DFT results

4H-SiC, Ni<sub>Si</sub>, 4H polytype, charge 0, spin 1, on the hexagonal site of Si, about Cs symmetry, nucleus: Si with 4 C at 1.88 to 1.89 Å, 3.1 Å from the atom with the most spin, mean of 2 alike by DD-PBE0 on HSE06 geometries (remark: the isotropic part lacks core polarization) -> isotropic ²⁹Si hyperfine coupling a -5.90 MHz, axial ²⁹Si hyperfine coupling b (A∥ = a + 2b) -0.80 MHz
gas-phase reaction TeMePh → TeMe + Ph by PBE0-D3(BJ) (remark: not checked against measurements; spin-orbit coupling is treated only roughly) -> bond dissociation enthalpy at 298 K 259.7 kJ/mol, reaction entropy at 298 K and 1 bar 163 J/(mol K)
amorphous In-Ga oxide (In:Ga = 1:2), Ga atom (bonded to 4 O; 2.23 Å from the defect) at an O vacancy (charge +2; the missing O was bonded to 1 In and 2 Ga; nearest metals Ga at 2.1 Å, In at 2.1 Å, Ga at 2.2 Å, Ga at 2.6 Å and Ga at 3.4 Å) by r2SCAN (remark: not checked against measurements; a learned potential made the glass; includes a lasting rearrangement of the glass; without the cell's charged background, about 0.2 eV higher per unit of positive charge; with the core hole its sign may differ) -> initial-state Ga 1s binding-energy shift (relative to its element's mean in the defect-free film) 0.28 eV, initial-state Ga 1s binding-energy shift (relative to the same atom without the defect) 0.04 eV
the gas-phase dissociative electron attachment e⁻ + CHFI2 → CFI2⁻ + H by B2GP-PLYP-D3(BJ)//ωB97X-D3(BJ) (remark: not checked against measurements) -> thermochemical threshold energy at 0 K 1.51 eV
pristine Ru(0001), surface Ru atom (bonded to 9 Ru, and to O of the adsorbate; level with the adsorbate-free surface's top heavy atom; one of 2 alike) beside intact adsorbed CF3COOH, 0.99 nm⁻² coverage by r2SCAN on r2SCAN+rVV10 geometries -> Bader charge of Ru (ground state) 0.14 e, Bader charge of Ru (with the core hole, counting its charge) -0.15 e, range of the initial-state Ru 3d5/2 shifts over the like atoms (highest less lowest) 0.09 eV
In-Ga-O in the amorphous phase (In:Ga at. ratio 1:1), Ga atom (neighbours O at 1.82, 1.85, 1.88 and 1.94 Å; nearest metal Ga at 2.94 Å; 4.19 Å from the defect) at interstitial H (charge 0; as H on metal; nearest metals Ga at 1.9 Å, Ga at 2.5 Å, In at 2.7 Å, Ga at 2.7 Å and In at 2.7 Å) by r2SCAN (remark: a learned potential made the glass; this method's Ga and In couplings were 30 to 70% too small in two measured radicals; the isotropic part lacks core polarization; this form is never the stable one in HSE06) -> isotropic ⁶⁹Ga hyperfine coupling 47.7 MHz, principal ⁶⁹Ga hyperfine value (smallest in size) 44.5 MHz, principal ⁶⁹Ga hyperfine value (middle in size) 44.7 MHz, principal ⁶⁹Ga hyperfine value (largest in size) 53.9 MHz
bare Cu(100) surface, reaction H2 → H* + H*, A = 1.01 nm² per cell by rev-vdW-DF2//r2SCAN+rVV10 (remark: r2SCAN+rVV10 missed its lab check on barriers) -> activation barrier (from the adsorbed state) 0.39 eV, transition-state energy (relative to the separated reactants) 0.44 eV
gaseous Co(tmeda)(hfac)2, from the crystal with space group P21/c, 4 formula units per primitive cell by rev-vdW-DF2 -> dipole moment 7.78 D, mean Co-O bond length 2.014 Å, mean Co-N bond length 2.192 Å
amorphous 1:4:1 indium-gallium-zinc oxide, O atom (neighbours Ga at 1.81 Å (which has 3 O), Ga at 1.92 Å (6 O), Ga at 1.94 Å (5 O); 3.24 Å from the defect) at an O vacancy (charge +1; the missing O was bonded to 1 In, 2 Ga and 1 Zn; nearest metals Ga at 1.7 Å, Zn at 2.0 Å, Ga at 2.3 Å, In at 2.4 Å and Ga at 3.5 Å) by HSE06 on r2SCAN geometries (remark: a learned potential made the glass; this form is never the stable one in HSE06) -> net s spin on the atom (in its PAW sphere) 0.003 electrons, net p spin on the atom (in its PAW sphere) 0.043 electrons
monoclinic HfO<sub>2</sub> [P2<sub>1</sub>/c, #14], Cu<sub>i</sub>, total magnetization (μB): 0 for q = +3, 1 for q = +2 by HSE06 (remark: such values missed their lab check) -> emission width at 0 K (electron capture at charge +3) 0.59 eV
acac* + CH<sub>3</sub>OH* → Hacac* + CH<sub>3</sub>O* on Rh(211), Hacac: acetylacetone (enol), acac: acetylacetonate by rev-vdW-DF2 (remark: this method missed its lab check) -> activation barrier from the separately adsorbed reactants 0.34 eV
Sc-doped tetragonal (P42/nmc) Hf<sub>0.5</sub>Zr<sub>0.5</sub>O<sub>2</sub> with Sc on 6.25% of cation sites and compensating vacancies on 1.56% of O sites, in-plane lattice fixed to the polar phase's (001) plane at -2% biaxial strain, most stable orientation of this phase, one Hf<sub>15</sub>Zr<sub>15</sub>Sc<sub>2</sub>O<sub>63</sub> special quasirandom structure by LDA (remark: not checked against measurements) -> shortest edge of the pseudocubic cell 4.896 Å, middle edge of the pseudocubic cell 5.048 Å, longest edge of the pseudocubic cell 5.083 Å